Computed values

| Formula | System | Method | Remark | Reactive adsorption energy from the gas (negative if exothermic) [eV] |
|---|---|---|---|---|
| BH3 adsorbed on Si(100)-(2×1), with one Cl on each dimer atom | coverage 0.85 per nm², reacted: its B on 2 Si, inserted into a surface bond, and in the surface 1 Si-Si bond opened | RPBE-D3//r²SCAN+rVV10 | not checked against measurements; counts from the monomer, though the vapour can be largely dimers; other products may be lower | -0.23 |